We ran DFT (r2SCAN) on LaNi₅Ge₃ [Cmcm, orthorhombic] and found that its states at the Fermi level per eV per atom of its element (La 5d) is 0.52, its states at the Fermi level per eV per atom of its element (La 4f) is 0.072, its states at the Fermi level per eV per atom of its element (Ni 3d) is 0.57, its states at the Fermi level per eV per atom of its element (Ge 4s) is 0.031 and its states at the Fermi level per eV per atom of its element (Ge 4p) is 0.35.